Simulation summary

crystal & system & theory & remark & result \\
\hline
borophosphosilicate glass with a 3:2:14 molar ratio of boron to phosphorus to silicon (model composition Si₂₈B₆P₄O₇₅) & one Cl2 molecule, at one cell's bottleneck, in a ring of 8 Si, 1 B, 2 P and 11 O atoms, centred 1.82 Å from the nearest atom of the undisturbed glass, closest contact Cl to O 2.68 Å, at the transition state & r2SCAN+rVV10 & the glass is a bond-switching model & total Bader charge of the molecule 0.01 e; molecular bond length 1.962 angstrom; largest single-atom displacement of the glass network 1.01 angstrom; glass strain energy 0.78 eV \\
Zr₂Al₂O₇ with an amorphous structure & one H2 molecule, at one cell's bottleneck, in a ring of 2 Al, 3 Zr and 5 O atoms, centred 1.23 Å from the nearest atom of the undisturbed glass, closest contact H to O 1.71 Å, at the transition state & r2SCAN+rVV10 & a learned potential made the glass; bonds of the glass change; for the intact gas, which may also react with the glass; one of the path's saddles is unconfirmed, so the barrier may be too low; a lower path may be missing & total Bader charge of the molecule -0.05 e; molecular bond length 0.755 angstrom; largest single-atom displacement of the glass network 1.11 angstrom; glass strain energy 1.13 eV; strain energy not recovered on removing the gas 0.06 eV \\
amorphous Si₄₀O₇₀ (SiOₓ, x = 1.75) & one NH3 molecule, solute at rest in its lowest-energy site in one amorphous cell, centred 2.49 Å from the nearest atom of the solute-free host, minimum solute–host separation r(H–O) = 2.21 Å & r2SCAN+rVV10 & the glass is a bond-switching model & total Bader charge of the molecule 0.04 e; maximum bond length in the molecule 1.023 angstrom; largest single-atom displacement of the glass network 0.17 angstrom; glass strain energy 0.30 eV \\